Simulation summary

Task: estimate the r2SCAN meta-GGA result for Y12Si5S28 (P3).
Answer: G 34 GPa and Young's modulus of elasticity 87 GPa

Task: estimate the r2SCAN meta-GGA result for MnNbO₄ (P-1).
Answer: G 77 GPa and Young's modulus of elasticity 199 GPa

Task: estimate the r2SCAN+rVV10 result for NaTe (Pbcn).
Answer: G 13 GPa and Young's modulus of elasticity 33 GPa

Q: What does r2SCAN+D4 give for ZrSe₃ (zirconium triselenide) (P2₁/m)?
A: The G is 20 GPa and the Young's modulus of elasticity is 51 GPa.

Q: What does r2SCAN+rVV10 give for C₄CoSc₃ (Immm)?
A: The G is 134 GPa and the Young's modulus of elasticity is 325 GPa.

Q: What does r2SCAN meta-GGA give for BaIr2O6 (P-31m)?
A: The G is 33 GPa and the Young's modulus of elasticity is 90 GPa.

Task: estimate the r2SCAN meta-GGA result for Al₄CdO₇ (C2/c).
Answer: G 50 GPa and Young's modulus of elasticity 134 GPa

Q: What does r2SCAN+rVV10 give for Hf₃Se₅ (P31m)?
A: The G is 17 GPa and the Young's modulus of elasticity is 44 GPa.